First-principles data

yttrium cobalt boride (YCo3B2) [P6/mmm] by r2SCAN → density of electronic states g(E) within roughly 0.2 eV on either side of the Fermi level 0.515 states/eV per atom
tantalum niobium nitride (Ta3NbN5) [Cm] by r2SCAN → density of electronic states g(E) within roughly 0.2 eV on either side of the Fermi level 0.172 states/eV per atom
intermetallic V2PdCu [P4/mmm] by LDA → density of electronic states g(E) within roughly 0.2 eV on either side of the Fermi level 0.967 states/eV per atom, mean Fermi velocity ⟨vF⟩ 3.186 10⁵ m/s, polycrystalline shear modulus in the Voigt-Reuss-Hill approximation 81.68 GPa, Hill-averaged Young's modulus 218.9 GPa, C11 271.9 GPa, C12 231.9 GPa
ε-Cu3Sn [Pmmn] by MS-B86bl → density of electronic states g(E) within roughly 0.2 eV on either side of the Fermi level 0.267 states/eV per atom